Computed values

formula	system	functional	pre-kick Cl-Si surface-attachment bond length [angstrom]	net atomic charge from Bader analysis of the Cl atom about to be kicked [e]
Cl-modified (100) Si (2×1 reconstruction, starting termination of one H per dimer atom, 6.8 Cl-for-H substitutions per nm²)	recoil ejection of Cl from the surface, chlorine at the very top of the slab, attached through 1 Cl–Si bond, recoiling perpendicularly outward, 0 K, 1.18 nm² cell	r²SCAN	2.06	-0.73